Crystal; Space group; Method; Remark; Result
triclinic CuV2F12; P-1; r2SCAN+rVV10; -; "highest phonon frequency 820 cm-1; highest longitudinal phonon frequency at gamma 820 cm-1; mean phonon frequency 326 cm-1; Debye temperature of the mean phonon frequency 626 K; widest phonon gap 51 cm-1; zero point energy 60.7 meV/atom"
orthorhombic Bi3NF6; Pbcm; r2SCAN; -; "highest phonon frequency 651 cm-1; mean phonon frequency 215 cm-1; Debye temperature of the mean phonon frequency 413 K; widest phonon gap 18 cm-1; zero point energy 40.1 meV/atom; isochoric specific heat at 298 K 0.294 J/(g K)"
SnBSe3; P1; r2SCAN+rVV10; -; "highest phonon frequency 649 cm-1; highest longitudinal phonon frequency at gamma 649 cm-1; mean phonon frequency 222 cm-1; Debye temperature of the mean phonon frequency 427 K; widest phonon gap 290 cm-1; zero point energy 41.4 meV/atom"
NaCd2Zn2P3; R-3m; r2SCAN; -; "highest phonon frequency 350 cm-1; highest longitudinal phonon frequency at gamma 350 cm-1; mean phonon frequency 169 cm-1; Debye temperature of the mean phonon frequency 325 K; widest phonon gap 12 cm-1; zero point energy 31.5 meV/atom"
monoclinic SrVO3; P21/m; r2SCAN+U; -; "highest phonon frequency 877 cm-1; highest longitudinal phonon frequency at gamma 865 cm-1; mean phonon frequency 345 cm-1; Debye temperature of the mean phonon frequency 661 K; widest phonon gap 22 cm-1; zero point energy 64.1 meV/atom"
tetragonal Ba2V2O5; P4/mmm; r2SCAN+U; "has imaginary modes; may be too low, without LO-TO splitting"; highest phonon frequency 631 cm-1
hexagonal YNi3Ga2; P6/mmm; r2SCAN; -; "highest phonon frequency 320 cm-1; mean phonon frequency 170 cm-1; Debye temperature of the mean phonon frequency 325 K; widest phonon gap 0 cm-1; zero point energy 31.5 meV/atom; isochoric specific heat at 298 K 0.348 J/(g K)"
Nb5Ge3B; P63/mcm; r2SCAN; -; "highest phonon frequency 591 cm-1; mean phonon frequency 228 cm-1; Debye temperature of the mean phonon frequency 438 K; widest phonon gap 157 cm-1; zero point energy 42.5 meV/atom; isochoric specific heat at 298 K 0.288 J/(g K)"